DFT results

Within AM05, Sc$_{3}$SeS$_{2}$ (Immm, No. 71) is found to have a theoretical band gap of 0.00 eV. Within WC, Nb$_{6}$TaZn (I4/mmm, No. 139) is found to have a density of states within about 0.2 eV of the Fermi level of 1.221 states/eV per atom. Within HSE06, AgRhSnS$_{4}$ (Imma, No. 74) is found to have a theoretical smallest direct gap of 1.915 eV. In4As2PSb (I-4) (+2% biaxial strain in the (001) plane) was studied in PBEsol (remark: without LO-TO splitting), where its top optical phonon equals 286 cm⁻¹. Within r²SCAN, Cd2Mg5S7 (R3m) is found to have an elastic constant C13 of 40.03 GPa, an elastic constant C33 of 100.1 GPa, an elastic constant C44 of 17.08 GPa, a Poisson's ratio (Hill average) of 0.351, a longitudinal speed of sound in a polycrystal of 5.463 km/s and a transverse speed of sound in a polycrystal of 2.616 km/s. Within MACE-MPA-0 (machine-learned potential), Mo$_{2}$ZrN (Cmmm, No. 65) is found to have an energy of formation of -0.46 eV per atom. Within MACE-MPA-0 (machine-learned potential), TaVGe (Imma, No. 74) is found to have a volume of 15.3 Å³ per atom. Within SOGGA, YInCO (R-3m) is found to have a volume of 15.3 Å³ per atom. Within PBEsol, Ca$_{2}$AuAl$_{7}$ (P$\bar{4}$m2, No. 115) is found to have an elastic constant C44 of 38.76 GPa, a Poisson's ratio (Hill average) of 0.269, a longitudinal speed of sound in a polycrystal of 5.475 km/s, a transverse speed of sound in a polycrystal of 3.079 km/s and an elastic Debye temperature of 374.7 K. KAuF$_{6}$ (R$\bar{3}$, No. 148) was studied in PBEsol, where its bulk modulus equals 14 GPa. Within PET-MAD-S 1.6 (machine-learned potential), KPd$_{2}$P$_{2}$ (I4/mmm, No. 139) is found to have an elastic constant C44 of 13.09 GPa, a Poisson's ratio (Hill average) of 0.241, a longitudinal speed of sound in a polycrystal of 3.421 km/s, a transverse speed of sound in a polycrystal of 1.998 km/s and an elastic Debye temperature of 238.2 K. RhRuAl$_{2}$ (Fm$\bar{3}$m, No. 225) (at the lattice parameters of RhCoAl$_{2}$) was studied in LDA (remark: without LO-TO splitting), where its top optical phonon equals 391 cm⁻¹. HfTa$_{2}$WO$_{10}$ (P4mm, No. 99) was studied in HSE06, where its lowest optical phonon at the zone centre (negative if imaginary) equals 52.87 cm⁻¹. Within PBEsol, K$_{4}$AuCl$_{3}$ (Pm$\bar{3}$m, No. 221) (remark: without LO-TO splitting) is found to have a top optical phonon of 137 cm⁻¹. Within optB88-vdW, tetragonal Au-Ag-Co-In compound Au2AgCoIn2 (P-4m2, #115) (remark: not the ground state; doubtful: it includes the strain energy of another functional's geometry) is found to have an energy of formation of 0.12 eV per atom. AgZrZnSn (Pmmm, No. 47) was studied in PET-MAD-S 1.6 (machine-learned potential), where its bulk modulus equals 98 GPa.